Simulation summary

Formula & Space group & Functional & CIELAB lightness & a* & Colour coordinate b* & Chroma C* \\
\hline
Al$_{2}$CoRu & No. 123 & r2SCAN & 74 & 1 & 7 & 7 \\